## a-In–Ga–Zn–O with cation ratio In:Ga:Zn = 3:1:1, O atom (bonded to 2 In and 1 Ga; 3.01 Å from the defect) at interstitial H (charge -1; as a hydroxyl; nearest metals In at 2.4 Å, In at 2.5 Å, In at 2.9 Å, Ga at 2.9 Å and Ga at 3.3 Å)
HSE06 on r2SCAN geometries results
remark: such values missed their lab check; a learned potential made the glass; metals trap two of the electrons, and in HSE06 such forms are almost never as stable as charge +1
quadrupole coupling C_Q of ¹⁷O: 5.61 MHz

## NbN (Fm-3m), under [110] uniaxial tensile stress
DFT-r2SCAN results
remark: in r2SCAN the structure is unstable, or nearly so, even before it's strained
transverse strain (perpendicular to the load and to [001], at 1% tensile strain): -0.7 %
transverse strain (perpendicular to the load and to [001], at 2.5% tensile strain): -1.6 %
transverse strain (perpendicular to the load and to [001], at 5% tensile strain): -3.1 %
transverse strain (perpendicular to the load and to [001], at 6.2% tensile strain): -3.8 %
transverse strain (perpendicular to the load and to [001], at 6.6% tensile strain): -4.1 %
transverse strain (perpendicular to the load and to [001], at 6.9% tensile strain): -4.3 %

## aluminum-substituted HfO2 in the ferroelectric o-phase (Pca21) with a cation doping level of 12.5%, a compensating vacancy concentration of 3.12% of O sites and sequential dopant filling of adjacent (001) cation layers, zero stress, Hf28Al4O62 supercell, single domain, axis 1 ∥ long axis, axis 3 ∥ P (fluorite reference)
DFT-PBEsol results
remark: not checked against measurements; uncertain, as one strain is very soft
piezoelectric constant d33: -2.1 pm/V
piezoelectric constant d31: -6.6 pm/V
piezoelectric constant d32: -0.8 pm/V
piezoelectric constant d15: -9.8 pm/V
piezoelectric constant d24: 16.7 pm/V

## gaseous Rh(NH2)3, name: triamidorhodium
B2GP-PLYP-D3(BJ)//ωB97X-D3(BJ) results
remark: not checked against measurements
vertical ionization energy: 7.78 eV
adiabatic ionization energy: 7.81 eV
adiabatic electron affinity: 0.46 eV
anion vertical detachment energy: 1.73 eV

## gas-phase reaction BHF2 → BHF + F
a collision-limit estimate on r2SCAN-D4//PBE0-D3(BJ) results
remark: not checked against measurements
log10 of an upper bound on the high-pressure rate constant in s⁻¹ (200 °C): -60.3
log10 of an upper bound on the high-pressure rate constant in s⁻¹ (300 °C): -46.7
log10 of an upper bound on the high-pressure rate constant in s⁻¹ (400 °C): -37.2

## gas-phase reaction ZnH2 → ZnH + H
a collision-limit estimate on ωB97M-V//PBE0-D3(BJ) results
remark: not checked against measurements
log10 of an upper bound on the high-pressure rate constant in s⁻¹ (200 °C): -20.0
log10 of an upper bound on the high-pressure rate constant in s⁻¹ (300 °C): -13.6
log10 of an upper bound on the high-pressure rate constant in s⁻¹ (400 °C): -9.1

## zinc blende BN, vacancy-H pair (V(B)–H(i)), lowest formation energy configuration for each q
DD-r2SCAN results
remark: not checked against measurements
transition level above valence band (-1/-2): 2.95 eV
pressure coefficient of the transition level's height above the valence band (-1/-2): 3 meV/GPa
pressure coefficient of the transition level's depth below the conduction band (-1/-2): 0 meV/GPa

## rutile SnO2 (P42/mnm), interstitial F, with the pure elements as reservoirs
rev-vdW-DF2 with HSE06 band edges results
remark: a lower state may be missing; the guest may have taken a host atom's site; not checked against measurements
formation energy with Fermi level in mid gap: 0.55 eV
most stable charge with Fermi level in mid gap: 1 e